DFT results

Sn<sub>2</sub>AlIn (space group P4/mmm) by DFT (LDA) (remark: without LO-TO splitting) → maximum zone-center phonon frequency (no LO-TO splitting) 192 cm^-1